{"formula": "non-crystalline SiO2", "case": "one Cl2 molecule", "xc": "transition-state theory on PBE0-D3(BJ) on r2SCAN+rVV10 geometries", "remark": "not checked against measurements; a learned potential made the glass; uncertain by an order of magnitude or more; a real film may be far more permeable", "lg P at 200 °C (permeability P in mol/(m·s·Pa), dilute permeant, median over 5 cells)": -30.6, "lg P at 400 °C (permeability P in mol/(m·s·Pa), dilute permeant, median over 5 cells)": -26.3, "lg P at 900 °C (permeability P in mol/(m·s·Pa), dilute permeant, median over 5 cells)": -21.9}
{"formula": "organosilicate glass (SiCOH) with two methyl groups to three Si (modelled as Si27C18O45H54)", "case": "one Kr atom", "xc": "transition-state theory on r2SCAN+rVV10", "remark": "not checked against measurements; the glass is a bond-switching model; uncertain by an order of magnitude or more; a real film may be far more permeable; in some cells one of the path's saddles is unconfirmed, so the barrier may be too low", "lg P at 25 °C (permeability P in mol/(m·s·Pa), dilute permeant, median over 5 cells)": -18.5, "lg P at 200 °C (permeability P in mol/(m·s·Pa), dilute permeant, median over 5 cells)": -16.8, "lg P at 400 °C (permeability P in mol/(m·s·Pa), dilute permeant, median over 5 cells)": -15.9}